First-principles data

K2HfF6 (No. 189) | TASK | theoretical band gap: 9.28 eV
D022 MoNi3 (I4/mmm), (100) surface, 7.1 Å film | HSE06 | theoretical band gap: 0.00 eV
Nb2NiS4 (No. 2) | HSE06 | theoretical band gap: 0.00 eV
K2CdGeS4 (I-42m) | HSE06 | theoretical band gap: 3.82 eV
Ti3Ru2 (No. 123) | HSE12 | theoretical band gap: 0.00 eV
V4Mo5 (No. 139) | r2SCAN+SOC | theoretical band gap: 0.00 eV
Al5P3As2, film, in (010) orientation,, about 8 Å thick ({110} on the underlying cubic axes), with Sb for the outermost As | HSE06 | theoretical band gap: 1.71 eV
(010) Zr3S surface (No. 63), 5.0 Å film | r2SCAN | theoretical band gap: 0.00 eV
(110) HfGe2 surface (No. 63), 3.7 Å film | HSE06 | theoretical band gap: 0.00 eV; vs lab value: bulk HfGe2 (Cmcm): band gap = 0 eV (a metal, no gap)
Hf3SnSe8 (No. 10), 2D sheet, 1 layer | HSE06+D3 | theoretical band gap: 0.64 eV
(10-10) CsVMo2O8 surface (No. 164), 14.7 Å film | HISS | theoretical band gap: 2.97 eV
Ir8Co (I4/mmm), (110) surface, 11.4 Å film | r2SCAN+rVV10 | theoretical band gap: 0.00 eV
NbRh8 (No. 139) | HSE06 | theoretical band gap: 0.00 eV
Ag2ClBr (No. 42) | WC | theoretical band gap: 1.24 eV
(001) Ti3Ga2N surface (No. 213), 10.2 Å film | HSE06 | theoretical band gap: 0.00 eV
(110) MnRu2As surface (No. 225), 8.4 Å film | HSE06 | theoretical band gap: 0.00 eV